Computed values

- (101)-oriented alpha-cristobalite SiO2 with 4.9 Q3 Si-OH surface sites per nm², band of the O-H stretch of weakly hydrogen-bonded OH bonded to Si (the lower in wavenumber of 2 such; 2 modes per cell) at the reacting site before the step O-SiMe3* + Sn(NMe2)4 → O-Sn(NMe2)3* + SiMe3(NMe2) (earlier: SiMe3(NMe2) binds at O-H and loses NMe2 as HNMe2), supercell cross-section 1.6 nm²: rev-vdW-DF2 average bond length for the stretching mode 0.981 Å